OH-terminated amorphous HfO2 (6.7 OH nm⁻²), loss peak (mostly the O-H stretch of weakly hydrogen-bonded OH bonded to two Hf; the higher in wavenumber of 2 such) in the infrared difference spectrum (after less before, reacting groups only, field normal to the surface, 20 cm-1 line width) of the step O-H* + O-HfCl3* → (O)2HfCl2* + HCl (earlier: HfCl4 binds at O-H and loses Cl as HCl), cell area 1.2 nm²
functional: r2SCAN+rVV10
remark: not checked against measurements; one small patch, and a learned potential made the glass; the product may have lower forms
lost infrared intensity, normalised to one cell and quoted for a single line of matching height: 61 km/mol

α-cristobalite SiO2(101) with 4.9 single silanols per nm², loss peak (mostly the bend of CH bonded to two C and Hf) in the infrared difference spectrum (after less before, reacting groups only, field normal to the surface, 20 cm-1 line width) of the step O-Hf(C5H5)(NMe2)(OH)* + H2O → O-Hf(C5H5)(OH)2* + HNMe2 (earlier: HfCp(NMe2)3 binds at O-H and loses NMe2 as HNMe2, then H2O replaces the grafted group's NMe2 with OH, releasing HNMe2), 1.6 nm² cell
functional: r2SCAN+rVV10
remark: not checked against measurements; the product may have lower forms
lost infrared intensity, normalised to one cell and quoted for a single line of matching height: 4.2 km/mol